First-principles data

DFT-PBEsol gives NiCs2H4 (100) (I4/mmm, tetragonal) (thickness t = 6.1 Å) an IP of 2.9 eV.
DFT-HSE06 gives Ir2TaZr (P4/mmm, tetragonal) an electronic density of states near the Fermi level (within about 0.4 eV) of 0.517 states/eV per atom.